vdW-DF-C09 predicts that HfPd4Au [F-43m] has a formation energy of -0.45 eV per atom.
PBEsol gives SnPb5Si2 [I-4] a formation energy of 0.36 eV per atom.